## interstitial H at the coincidence interface of Al-terminated θ-CuAl2(001) with two sheets of graphene, most stable site, one solute atom per 1.08 nm², matched at 3:20 surface cells, rotated by 15°, graphene strained by 3.5% and -0.4%
r2SCAN+rVV10 results
remark: an idealized interface, with no sites tried inside the graphene
shortest H-Al distance from the solute: 1.74 Å
Voronoi volume of the H solute: 15.0 Å³

## (112)[11̄0] symmetric tilt GB of θ-CuAl₂ with an interstitial H solute, most stable site, one solute atom per 0.83 nm²
DFT-r2SCAN results
shortest H-Al distance from the solute: 1.68 Å
Voronoi volume of the H solute: 11.5 Å³